Task: estimate the r2SCAN+rVV10 result for CsKPtS$_{2}$ (space group Imm2).
Answer: m$_{e}$* 1.00 mₑ

Task: estimate the r²SCAN result for LiTlPaS$_{3}$ (space group Cmcm).
Answer: m$_{e}$* 6.00 mₑ

Q: What does r2SCAN+rVV10 give for C$_{16}$H$_{16}$N$_{4}$O$_{6}$S$_{2}$ (space group P-1)?
A: The m$_{e}$* is 5.30 mₑ.

Q: What does r2SCAN+U give for Na2ZnCoF7 (space group Imma)?
A: The m$_{e}$* is 38.00 mₑ.

Task: estimate the r2SCAN+rVV10 result for InSnBr$_{3}$ (space group R-3).
Answer: m$_{e}$* 0.89 mₑ

Q: What does r2SCAN+rVV10 give for Ca$_{11}$GaSb$_{9}$ (space group Iba2)?
A: The m$_{e}$* is 1.90 mₑ.

Task: estimate the r²SCAN result for Sr2HfGeO6 (space group P4/mmm).
Answer: m$_{e}$* 0.35 mₑ

Task: estimate the r2SCAN+rVV10 result for Tl3Nd3NpS8 (space group R-3m).
Answer: m$_{e}$* 4.10 mₑ